DFT results

vdW-DF-cx gives Zn2TeSe (P-4m2) an energy of mixing ΔE_mix (reference states: ZnSe and ZnTe, both in space group F-43m) of 21.69 meV atom⁻¹.